CuHfTiBi3 (space group Pmm2), applied [001]–[100] shear of +2.25% by PBE => density of states within about 0.2 eV of the Fermi level 0.703 states/eV per atom
Pt3Pd5 (space group Cmm2), +2% biaxial strain in the (001) plane, other dimensions held by PBE => density of states within about 0.2 eV of the Fermi level 2.043 states/eV per atom
NbO2, atomically thin sheet, uniaxially strained by +1.6% along a shortest lattice vector by PW91 (remark: doubtful: the cells may differ in a second way, such as a distortion that only some of them made, so their differences needn't come from the stated change) => density of states within about 0.2 eV of the Fermi level 0.663 states/eV per atom
Ti2VMoN4 (space group Cm), +2.4% biaxial strain in the (010) plane by LDA => density of states within about 0.2 eV of the Fermi level 0.470 states/eV per atom
Ta2SiGe (space group Immm) by r²SCAN => density of states within about 0.2 eV of the Fermi level 0.439 states/eV per atom, mean Fermi velocity 7.196 10⁵ m/s
Fe2CoNi (space group P4/mmm) by PBEsol => density of states within about 0.2 eV of the Fermi level 1.191 states/eV per atom, mean Fermi velocity 2.430 10⁵ m/s, spin polarisation near the Fermi level -75.61 %, largest spin moment on one atom 2.667 μB
Ni2AlAs (space group Pmn2_1), biaxially strained by +1.6% in the (001) plane, cell otherwise fixed by PBE => density of states within about 0.2 eV of the Fermi level 0.329 states/eV per atom, energy relative to the unstrained cell 6.351 meV/atom, mean in-plane stress, positive in tension 4.641 GPa
Cu2HfVO4 (space group P4/mmm) by revPBE => density of states within about 0.2 eV of the Fermi level 0.323 states/eV per atom, spin polarisation near the Fermi level 29.55 %, largest spin moment on one atom 2.074 μB
Pt3S2Se4 (space group C2/m), under uniaxial strain of -0.8% in the [010] direction by LDA => density of states within about 0.2 eV of the Fermi level 0.162 states/eV per atom
SbI2, atomically thin sheet by LDA => density of states within about 0.2 eV of the Fermi level 0.434 states/eV per atom
CoPbH3 (space group Cmcm) by rev-vdW-DF2 => density of states within about 0.2 eV of the Fermi level 0.452 states/eV per atom, spin polarisation near the Fermi level -28.06 %
AlNbRu6 (space group P4/mmm), (001) plane strained biaxially by +3.6% by vdW-DF2 => density of states within about 0.2 eV of the Fermi level 1.399 states/eV per atom